DFT results

With r2SCAN's harmonic phonons, and in part a learned potential's expansion of a structure that it relaxed and DFT didn't, we obtain for Li2SrSe2 (#164) a zero-point correction to E_g calculated with r2SCAN phonons of -158 meV, a ΔE_g(300 K) vs. the clamped-nuclei gap (r²SCAN phonons) of -239 meV and a band gap temperature coefficient near 300 K (r2SCAN phonons) of -0.464 meV/K.